Calculated properties

Calculations on Na2Bi2S3Se (space group Imm2) with GGA-PBE yield a volume of 25 A^3/atom.
With r²SCAN, we obtain for BaSrHfTiO6 (space group F-43m) a volume of 13 A^3/atom.
Calculations on NaCuCoO₂ (space group Pnma) with PBE+U yield a volume of 13 A^3/atom.
Calculations on Hf2ZrSiO8 (space group I-4m2) with GGA-PBE (remark: doubtful: it includes the strain energy of another functional's geometry) yield an E_form of -3.2 eV/atom.
With GGA-PBEsol, we obtain for Ta₃Zr₅Si₈ (space group Pmm2) (remark: doubtful: it includes the strain energy of another functional's geometry) an E_form of -0.5 eV/atom.
With PBEsol+U, we obtain for hafnium orthosilicate (HfSiO₄) (space group I4₁md) an average electron effective mass of 0.47 m0.
Calculations on W (space group Im-3m) (-1% biaxial strain in the (001) plane) with spline MEAM (force field) yield a total energy per atom referenced to zero strain of 5.932 meV per atom and a mean in-plane normal stress in the tension-positive convention of -5.965 GPa.
With r²SCAN, we obtain for Rb₂Ni₂Nb₄O₁₃ (space group C2/m) a maximum spin magnetic moment on a single atom of 1.690 μ_B.